Computed values

According to B3LYP-D4/C-PCM with no outer waters, aqueous [Sr(H3SiO4)(OH)(H2O)6] (distorted dodecahedral, singlet, ligand bound by 1 OH, protonated at O ×2 and coordinated O; ligand, in any protonation state: silicate) has a bond length from Sr to the ligand's OH of 2.707 Å, a Sr–OH bond length of 2.517 angstrom, a minimum Sr–O(H2O) bond distance of 2.583 angstrom and a greatest strontium–oxygen bond length to an aqua ligand of 2.845 angstrom.